Simulation summary

Task: estimate the r2SCAN meta-GGA result for Ni7Si2Sb in I4/mmm.
Answer: resistivity times mean free path along worst axis 13.0 ×10⁻¹⁶ Ω m²

Q: What does r2SCAN meta-GGA give for Rh2Sc3Y2 in C2/m?
A: The states at the Fermi level is 0.97 per eV per atom.

Task: estimate the r2SCAN meta-GGA result for RuHfC in P-62m.
Answer: resistivity times mean free path along worst axis 62.6 ×10⁻¹⁶ Ω m²

Q: What does r2SCAN meta-GGA give for La2Pd4Ge3Bi in P-4m2?
A: The resistivity times mean free path along worst axis is 26.1 ×10⁻¹⁶ Ω m².

Task: estimate the r2SCAN+rVV10 result for NpBiNa2Se4 in P2/m.
Answer: energy above hull 5 meV/atom, cohesive energy 3.86 eV/atom, density 6.31 g/cm³ and formation energy with spin-orbit coupling -1.227 eV/atom

Q: What does r2SCAN+rVV10 give for Bi3Sc4Sb in P2/c?
A: The mean Bader charge (Sc) is 1.56 e, the mean Bader charge (Bi) is -1.53 e and the mean Bader charge (Sb) is -1.65 e.

Task: estimate the r2SCAN meta-GGA result for chromium tetraphosphide in C2/c.
Answer: volume 15.7 Å³ per atom

Task: estimate the r2SCAN meta-GGA result for Ac2H4Se in R-3m.
Answer: volume 17.4 Å³ per atom

Task: estimate the r2SCAN meta-GGA result for HfCu2Te2S in C2/m.
Answer: electron mass (along b) 0.44 m_e, electron mass (at 3° from the normal to the bc plane) 1.3 m_e and electron mass (at 3° from c) 3.4 m_e

Q: What does r2SCAN meta-GGA give for AuPd3Ca2Sb4 in P-4m2?
A: The interband ε2 (3 eV) is 10 and the interband ε2 (5 eV) is 7.6.

Q: What does r2SCAN meta-GGA give for Ga4Co4La3 in I-43m?
A: The largest spin moment within a sphere is 1.28 μB and the best other order less best altermagnet is -2.2 meV per magnetic atom.

Q: What does r2SCAN+rVV10 shifted to the HSE06 gap give for PuLiKCl6 in P-31c?
A: The refractive index at long wavelengths is 1.71, the electronic permittivity is 2.93, the refractive index at 589 nm is 1.75, the birefringence at long wavelengths is 0.045, the birefringence at 589 nm is 0.055 and the Abbe number is 25.